Calculated properties

hydrolysis of the Si–N bond in the silicon nitride cluster model SiF₃-NHSiH₃ by water in aqueous solution, 2 additional explicit water molecules, pure water, associative mechanism
functional: ωB97M-V/SMD//B3LYP-D4
remark: this method missed its lab check; no saddle was found, so a constrained structure stands in for it
ΔE_elec(separated reactants → TS5, Si–N bond breaking): -51.2 kJ mol⁻¹